First-principles data

Ba3Be3AsP2H3 (R3) by HISS+SOC (remark: doubtful: it includes the strain energy of another functional's geometry) -> alloy formation enthalpy from the P3m1 parent compounds BaBePH and BaBeAsH 0.034 meV/atom